Calculated properties

Mg4Se3S (R3m) by DFT (LDA) -> enthalpy of mixing ΔH_mix from the I-43m end members MgSe and MgS 1.392 meV atom⁻¹